Calculated properties

Cl at the asymmetric 60° grain boundary (-9 3 4)/(-5 -1 20) in C11b MoSi2, lowest arrangement found, 3.32 solute atoms per nm² | PBEsol (remark: not checked against measurements; the solute changed the boundary's structure; a lower structure may exist) | segregation energy from its most stable site in bulk MoSi2 (negative if bound) (mean per solute atom) -7.23 eV